We ran harmonic transition-state theory on rev-vdW-DF2 on H₂O₂* → OOH* + H* on Rh(111) already carrying 3.0 × 10¹⁴ CH₂CHCH₂/cm² (supercell area of 1.01 nm²) (remark: this method missed its lab check on clean surfaces' barriers; any barrier to entering the layer is left out; may be too fast, as any rise to the separated fragments isn't counted; a reactant or product has no intact minimum) and found that its log10 of the reactive sticking coefficient at 300 °C, neglecting site blocking by the layer is -1.0.

We ran harmonic transition-state theory on RPBE//rev-vdW-DF2 on HCOOH* → COOH* + H* on Mo(110) already carrying 1.8 × 10¹⁴ CH₂CHCHCH₂/cm² (supercell area of 1.12 nm²) (remark: the layer has a lower arrangement that the search missed; the barrier may be too high, as the path starts above the reactants' lowest state; any barrier to entering the layer is left out) and found that its log10 of the reactive sticking coefficient at 300 °C, neglecting site blocking by the layer is -0.6.

We ran harmonic transition-state theory on rev-vdW-DF2 on the reaction Ru(dmbd)(CO)3* → Ru(CH3C(CH2)C(CH2)CH2)(CO)3* + H* on Ru(10-15) precovered with 11.8 H per nm² (1.69 nm² cell, dmbd: 2,3-dimethylbutadiene) (remark: this method missed its lab check on clean surfaces' barriers; may be too fast, as any rise to the separated fragments isn't counted) and found that its log10 of the reactive sticking coefficient at 300 °C, neglecting site blocking by the layer is 0.0.

We ran harmonic transition-state theory on RPBE//rev-vdW-DF2 on the reaction Ru(Me-amd)2(CO)2* → Ru(Me-amd)(CO)2* + Me-amd* on Al-terminated RuAl(100) precovered with 22.3 Ru per nm² (1.61 nm² cell, Me-amd: N,N'-dimethylacetamidinate) (remark: the surface itself rearranges; the layer rearranges into a higher form than its reference, and a lower one may exist; the search may have missed a lower arrangement of the layer; no saddle, as the path falls straight to the products; may be too fast, as any rise to the separated fragments isn't counted) and found that its log10 of the reactive sticking probability at 300 °C is 0.0.

We ran harmonic transition-state theory on rev-vdW-DF2 on the reaction HI* → H* + I* on Ir(111) precovered with 1.9 (MeCp) per nm² (supercell area of 1.61 nm²) (remark: this method missed its lab check on clean surfaces' barriers; any barrier to entering the layer is left out; the saddle is mainly another motion than the bond's breaking) and found that its log10 of the reactive sticking coefficient at 300 °C, neglecting site blocking by the layer is -0.2.

We ran harmonic transition-state theory on r2SCAN+rVV10//rev-vdW-DF2 on the reaction NiCp(NO)* → Ni(NO)* + (Cp)* on Ni/Si-terminated NiSi(111) precovered with 5.2 Cl per nm² (supercell area of 1.16 nm²) (remark: the same calculation in rev-vdW-DF2 missed its lab check on clean surfaces' barriers; the saddle has no imaginary mode on a rigid slab; the surface itself rearranges; the layer rearranges into a higher form than its reference, and a lower one may exist; the search may have missed a lower arrangement of the layer; a lower path may have been missed; DFT didn't follow the whole path; may be too fast, as any rise to the separated fragments isn't counted) and found that its log10 of the reactive sticking coefficient at 300 °C, neglecting site blocking by the layer is -5.8.

We ran harmonic transition-state theory on optB88-vdW//rev-vdW-DF2 on the reaction AlCl3* → AlCl2* + Cl* on Al-terminated θ-CuAl2(001) precovered with 2.2 hfac per nm² (1.83 nm² cell, hfac: hexafluoroacetylacetonate) (remark: the same calculation in rev-vdW-DF2 missed its lab check on clean surfaces' barriers; the surface itself rearranges; counts from the reactant's rearranged layer; the search may have missed a lower arrangement of the layer; may be too fast, as any rise to the separated fragments isn't counted) and found that its log10 of the reactive sticking coefficient at 300 °C, neglecting site blocking by the layer is 0.0.

When the reaction O2* → 2 O* on Si-terminated Mo3Si(110) precovered with 17.0 O per nm² (supercell area of 1.35 nm²) is calculated with harmonic transition-state theory on r2SCAN+rVV10//rev-vdW-DF2 (remark: the same calculation in rev-vdW-DF2 missed its lab check on clean surfaces' barriers; the layer has a lower arrangement that the search missed; the surface itself rearranges; counts from the reactant's rearranged layer; the search may have missed a lower arrangement of the layer; may include a further rebuilding of the surface; any barrier to entering the layer is left out), the log10 of the reactive sticking coefficient at 300 °C, neglecting site blocking by the layer is 0.0.

We ran harmonic transition-state theory on rev-vdW-DF2 on the reaction Si3H8* → SiH3SiH2* + SiH3* on Si-terminated C54-TiSi2(111) precovered with 3.9 (Cp) per nm² (supercell area of 1.82 nm²) (remark: this method missed its lab check on clean surfaces' barriers; the layer has a lower arrangement that the search missed; the saddle has no imaginary mode on a rigid slab; the layer rearranges into a higher form than its reference, and a lower one may exist; DFT didn't follow the whole path) and found that its log10 of the reactive sticking coefficient at 300 °C, neglecting site blocking by the layer is -23.2.

We ran harmonic transition-state theory on RPBE//rev-vdW-DF2 on the reaction Mo(N(CH3)2)4* → Mo(CH3NCH2)(N(CH3)2)3* + H* on Si-terminated tetragonal MoSi2(112) precovered with 3.6 N(CH3)2 per nm² (supercell area of 1.65 nm²) (remark: may be too fast, as any rise to the separated fragments isn't counted) and found that its log10 of the reactive sticking coefficient at 300 °C, neglecting site blocking by the layer is -25.4.

When Ta(CH₃)₃Cl₂_ad → Ta(CH₃)₂Cl₂_ad + CH₃_ad on H-precovered Al₃Ta(110) (Al-term., 17.2 H_ad/nm²) (supercell area of 1.4 nm²) is calculated with harmonic transition-state theory on rev-vdW-DF2 (remark: this method missed its lab check on clean surfaces' barriers; the surface itself rearranges; the layer rearranges into a higher form than its reference, and a lower one may exist; the search may have missed a lower arrangement of the layer; may include a further rebuilding of the surface; any barrier to entering the layer is left out; only an estimate, as no saddle converged; may be too fast, as any rise to the separated fragments isn't counted; DFT didn't follow the whole path), the log10 of the reactive sticking coefficient at 300 °C, neglecting site blocking by the layer is -9.3.

When SiHCl₃* → SiCl₃* + H* on CoSi₂(111), Si-terminated, 6.3 CH₂CHCH₂ nm⁻² precoverage (supercell area of 1.12 nm²) is calculated with harmonic transition-state theory on r2SCAN+rVV10//rev-vdW-DF2 (remark: the same calculation in rev-vdW-DF2 missed its lab check on clean surfaces' barriers; the barrier may be too high, as the path starts above the reactants' lowest state; the surface itself rearranges; the layer rearranges into a higher form than its reference, and a lower one may exist; the search may have missed a lower arrangement of the layer; the barrier may be too low, as DFT didn't follow the whole path; may be too fast, as any rise to the separated fragments isn't counted), the log10 of the reactive sticking coefficient at 300 °C, neglecting site blocking by the layer is -19.8.